First-principles data

At the rev-vdW-DF2 level, the reaction Ru(C6H6)(chd)* → Ru(cyclo[CCHCHCHCHCH])(chd)* + H* on Ru(0001) precovered with 1.3 chd per nm² (1.59 nm² cell, chd: 1,3-cyclohexadiene) (remark: this method missed its lab check on clean surfaces' barriers; the search may have missed a lower arrangement of the layer) shows a reaction barrier measured from the adsorbed reactant of 0.62 eV and a difference in gas-referenced transition-state energy between the covered and clean surfaces (covered − clean) of 0.46 eV.

According to RPBE//rev-vdW-DF2, formation of cyclo[C(CCO)CCHCHCH]* and H* from cyclo[C(CCHO)CCHCHCH]* on the Rh(211) facet has a reaction barrier measured from the adsorbed reactant of 0.74 eV.